{"compound": "Mn₃Co₃Ni₂", "space_group": "#99", "method": "LDA", "remark": "doubtful", "DOS near EF (about ±0.2 eV) [states/eV per atom]": 1.331, "spin polarization near the Fermi level [%]": -10.10, "largest on-site spin moment [Bohr magnetons]": 1.667}
{"compound": "CrTiCN", "space_group": "#160", "system": "-3% equibiaxial strain in (0001)", "method": "optB88-vdW", "DOS near EF (about ±0.2 eV) [states/eV per atom]": 0.703, "⟨vF⟩ [10⁵ m/s]": 2.171, "spin polarization near the Fermi level [%]": 42.30}